First-principles data

Task: estimate the r2SCAN+rVV10 result for one tantalum atom on an unsupported 1H-WS2 monolayer with two neighbouring sulfur vacancies on the upper side (adsorbed from below).
Answer: Bader charge of Ta 1.36 e, Ta magnetic moment (Hirshfeld) 0.56 μB, spin moment of the whole cell (N↑ − N↓) 1 μB, r_min(Ta–S) 2.23 Å and r_min(Ta–W) 2.47 Å

Task: estimate the a collision-limit estimate on ωB97M-V//PBE0-D3(BJ) result for the gas-phase reaction Ta(NEt)(OEt)3 → Ta(NEt)(OEt)2 + OEt (remark: not checked against measurements).
Answer: log₁₀ of the upper-bound high-pressure-limit rate coefficient in s⁻¹ at 200 °C -30.6, log₁₀ of the upper-bound high-pressure-limit rate coefficient in s⁻¹ at 300 °C -21.6 and log₁₀ of the upper-bound high-pressure-limit rate coefficient in s⁻¹ at 400 °C -15.3

Q: What does transition-state theory on HSE06-D3(BJ)//r2SCAN+rVV10 give for the reaction O-H* + Hf(NMe2)4 → O-Hf(NMe2)3* + HNMe2 (Hf(NMe2)4 = tetrakis(dimethylamido)hafnium) at a full inhibitor layer of (diethylamino)trimethylsilane (bound by SiMe3(NEt2) + H* → SiC3H9* + C4H11N; 2.5 per nm²) on amorphous HfO2 with 6.7 OH per nm² (1.19 nm² cell, gas at 10 Pa) (remark: not checked against measurements; one patch of a glass that a learned potential made; the top may be a constrained point on the way into the layer; with estimated vibrations)?
A: The Ea(from adsorbed state, 250 °C) in the Arrhenius rate law is 1.61 eV, the log10 of the first-order rate constant for reaction of the adsorbed species, in s⁻¹, at 250 °C is -5.6 and the log10 of the fraction of impinging molecules that react at 250 °C is -16.1.

Task: estimate the B2GP-PLYP-D3(BJ)//ωB97X-D3(BJ) result for the gas-phase dissociation SiCl2(OMe2) → SiCl2 + Me2O (remark: not checked against measurements).
Answer: bond dissociation energy at 0 K 0.68 eV

Task: estimate the PBEsol on HSE06 geometries result for a H–H defect pair (H_i–H_i) in MgO (charge -1, spin 1/2, about D2h symmetry) (remark: this charge is never the stable one).
Answer: integrated spin density summed over all H sites 0.62 electrons, integrated spin density summed over all Mg sites 0.10 electrons and integrated spin density summed over all O sites 0.29 electrons

Task: estimate the scalar-relativistic LDA result for a two-atom system of uncharged As and Ba in free space (lowest electronic state found, unrestricted calculation) (remark: unlike r2SCAN's).
Answer: number of excess majority-spin electrons at a distance of 0.7 Å 1

Task: estimate the r2SCAN+rVV10 result for trisilylamine adsorbed on bare TiN(100) (coverage 0.86 × 10¹⁴ cm⁻², molecular state) (remark: at best metastable, as a reacted form is lower in r2SCAN+rVV10).
Answer: E_def(surface) 0.40 eV, E(adsorbate in adsorbed geometry) − E(relaxed free adsorbate) 2.67 eV, interaction energy (E_int) of the distorted fragments, adsorbate and surface -4.97 eV and change in nonlocal dispersion energy on adsorption -0.65 eV

Task: estimate the HSE result for the P interstitial (P_i) in α-Ga2O3 in R-3c, no. 167 (chemical potentials referenced to the elemental phases) (remark: a lower state may be missing; an unsure finite-size correction; not checked against measurements).
Answer: formation energy with the Fermi level at midgap 0.34 eV, ground-state defect charge for EF − EV = Eg/2 5 e and defect formation energy at the valence band maximum (q = +5) -11.26 eV

Task: estimate the r2SCAN+rVV10 result for the etch step *TiF2 + *O + HF(g) + HF(g) → *TiF2-F + *O-H + HF(g) (HF splitting its H-F bond over TiF2 and O, with a second HF as the proton's relay) on fluorinated rutile TiO2(110), with 5.2 terminal F and 5.2 bridging F per nm² (at a site where one Ti atom starts bonded to O at 1.86, O at 1.90, O at 1.90, O at 2.02, F at 1.97, F at 1.97 Å, 1.15 nm² cell) (remark: not checked against measurements; a better way to the gas may need less; sensitive to the slab's thickness; the surface is metastable, as it has a lower form).
Answer: E_des(product) 0.42 eV

Task: estimate the PBEsol (partly with r2SCAN force constants) + T-matrix and Boltzmann transport result for a substitutional Si impurity at the Al site (Si_Al) in AlN (q = +1, defect density 1×10²⁰ cm⁻³, without phonon-carrier scattering, orientational average) (remark: the same calculation in r2SCAN missed its lab check on dopants that give free carriers).
Answer: lattice thermal conductivity at 300 K with defect scattering from the mass difference only 312 W m⁻¹ K⁻¹

Task: estimate the r2SCAN with spin–orbit coupling + a Boltzmann size-effect model result for FeB-type HfSi in Pnma, no. 62 (Fuchs–Sondheimer p = 0, no grain-boundary scattering, averaged over orientations) (remark: not checked against measurements; its bulk resistivity comes from a calculation that missed its lab check).
Answer: resistivity at 295 K for a film thickness of 5 nm 61.6 μΩ·cm, resistivity at 295 K for a film thickness of 10 nm 44.2 μΩ·cm, resistivity at 295 K for a film thickness of 20 nm 34.5 μΩ·cm and resistivity at 295 K for a film thickness of 50 nm 28.3 μΩ·cm

Task: estimate the CCSD(T)//ωB97X-D3(BJ) result for the reaction BiH3(g) → BiH2(g) + H(g) (remark: not checked against measurements).
Answer: bond dissociation energy at 0 K 2.45 eV